crystal	method	remark	work of separation to the crystal's plain, relaxed faces [J/m²]
the Σ5 (110)/(7-10)[001] asymmetric tilt grain boundary in bcc Ta	r2SCAN meta-GGA	not checked against measurements; may depend on the cell's size	3.75
the Σ99 (771)[1-10] symmetric tilt grain boundary in rock-salt TiN	r2SCAN meta-GGA	not checked against measurements; a lower structure may exist	4.15